ordered Ni3In0.5Ga0.5 in #123 was studied in PBEsol+DMFT, where its long-time d-shell moment in the paramagnet (maximum over sites) equals 0.209 μ_B, its highest instantaneous on-site magnetic moment of the d electrons equals 1.022 μ_B and its quasiparticle mass renormalization equals 1.777. Hf incorporated on the Ta sublattice (4-fold site) in Ta5B2Ge in #69 (substitution level 1/20) was studied in r²SCAN+SOC (remark: doubtful: it includes the strain energy of another functional's geometry), where its substitution energy E_sub equals 1.02 eV. Within r²SCAN+D3(BJ), a neutral Se vacancy (site 3 of 4) in Hf3TaSe8 in #164 (36-atom simulation cell) is found to have a DOS within ~0.4 eV of EF of 0.391 states/eV per atom. Cs2TlTiBr6 in #139 was studied in DFT-r2SCAN, where its total magnetization of the cell equals 3 μ_B and its maximum atom-resolved spin moment equals 0.923 μ_B. CaRu2O6 in P-31m was studied in DFT-PBEsol (remark: without LO-TO splitting), where its highest Γ-point phonon frequency equals 633 cm⁻¹. Within AM05, Hg incorporated on the In sublattice in Zr5InPb3 in #193 (substitution level 1/4) (remark: doubtful: it includes the strain energy of another functional's geometry) is found to have a substitution energy E_sub of 0.02 eV. Sn2Ge2TeSe3 in #8 was studied in DFT-HSE06, where its theoretical band-gap energy equals 0.53 eV. Ti3B3N in Cmcm was studied in DFT-PBEsol, where its atomic volume equals 9.2 Å^3/atom.